Simulation summary

* monoclinic PtRu6(100) surface in C2/m, film thickness 13.3 Å: r²SCAN electronic density of states near the Fermi level (within about 0.2 eV) 1.150 states/eV per atom
* orthorhombic CoNiPt2(110) surface in Pmm2, film thickness 6.5 Å: r²SCAN electronic density of states near the Fermi level (within about 0.2 eV) 0.839 states/eV per atom, largest on-site spin moment 2.212 μB
* hexagonal AuMg3Pd2Sc3(10-10) surface in P-62m, film thickness 18.7 Å: LDA electronic density of states near the Fermi level (within about 0.2 eV) 0.877 states/eV per atom
* tetragonal La3N6W2(101) surface in I4/mmm, film thickness 7.8 Å: rev-vdW-DF2 electronic density of states near the Fermi level (within about 0.2 eV) 0.271 states/eV per atom
* trigonal In2La2NiPt3 in P3m1: PBEsol electronic density of states near the Fermi level (within about 0.2 eV) 0.503 states/eV per atom, arithmetic mean of the Voigt and Reuss shear moduli 35.92 GPa, Young's modulus E in the Hill approximation 96.18 GPa, second-order elastic constant C11 166.8 GPa, second-order elastic constant C12 102.4 GPa, second-order elastic constant C13 67.07 GPa
* tetragonal CuSi2Zr(100) surface in P4/nmm, film thickness 7.4 Å: rev-vdW-DF2 (remark: doubtful) electronic density of states near the Fermi level (within about 0.2 eV) 0.547 states/eV per atom
* Ti2Ru4PtAl3 in R3m, (11-20) surface, 6.4 Å film: HSE12 electronic density of states near the Fermi level (within about 0.2 eV) 0.262 states/eV per atom
* tetragonal AgAu3In5(100) surface in I-4m2, film thickness 9.2 Å: vdW-DF3-opt2 electronic density of states near the Fermi level (within about 0.2 eV) 0.413 states/eV per atom